## P42/nmc tetragonal HfO₂ containing 9.38% aluminum and 9.38% vanadium on the metal sites, stress-free, Hf₂₆Al₃V₃O₆₄ SQS supercell, one configuration
r²SCAN+rVV10 results
remark: not checked against measurements; the tetragonal cell is distorted, and is tetragonal only on average
Hill bulk modulus: 146 GPa
Hill shear modulus: 61 GPa